First-principles data

Sc4S3O5 (space group Cm) | r²SCAN | highest zone-centre vibration of the computed cell: 728.5 cm⁻¹
BaKAs (space group F-43m) | GGA-PBEsol | highest zone-centre vibration of the computed cell: 137.5 cm⁻¹
SnCoAg2S4 (space group I-42m), ε_biax = -0.8% in the (100) plane | GGA-PBEsol | highest zone-centre vibration of the computed cell: 328.6 cm⁻¹ | largest spin moment on one atom: 1.900 μB | energy relative to the unstrained cell: 0.431 meV/atom | mean in-plane stress, positive in tension: -0.408 GPa
cubic cesium lead fluoride | r²SCAN | highest zone-centre vibration of the computed cell: 430.6 cm⁻¹
CdHgZn2Te2Se2 (space group P2) | MACE-MPA-0+D3(BJ) (machine-learned potential) | highest zone-centre vibration of the computed cell: 190.7 cm⁻¹ | energy of mixing from CdHgZn2Se4 and CdHgZn2Te4 in the P-42m structure: 16.34 meV/atom
SnGe3 (space group Imm2) | GFN1-xTB (tight binding) | highest zone-centre vibration of the computed cell: 237.9 cm⁻¹
ZrHfCa2Ge2O10 (space group P-1) | GGA-PBEsol (remark: doubtful: the cell's symmetry or starting geometry may have kept it from a lower structure) | highest zone-centre vibration of the computed cell: 842.9 cm⁻¹
SiSO (space group I212121) | r²SCAN | highest zone-centre vibration of the computed cell: 983.6 cm⁻¹
Zn6TaV3O16 (space group Cm) | HSE06 | highest zone-centre vibration of the computed cell: 916.9 cm⁻¹ | energy of mixing from Zn3V2O8 and Zn3Ta2O8 in the Cmce structure: -0.998 meV/atom
diphosphorus trisulfide (P2S3) (space group P2_1/c) | PET-OMAD-S+D3(BJ) (machine-learned potential) (remark: doubtful: it relaxed to a cell whose proportions differ from the given one's by over 8%) | highest zone-centre vibration of the computed cell: 498.9 cm⁻¹
Sr4Mg4SiGe3 (space group Pm) | r²SCAN | highest zone-centre vibration of the computed cell: 266.5 cm⁻¹ | energy of mixing from SrMgSi and SrMgGe in the Pnma structure: 0.027 meV/atom
YNi3Al4 (space group Im-3m) | PET-OMAD-S (machine-learned potential) | highest zone-centre vibration of the computed cell: 427.3 cm⁻¹